{"compound": "delafossite CuEuO2", "method": "r²SCAN+U", "saturation magnetization [T]": 1.07, "spin polarization at the Fermi level [%]": 100}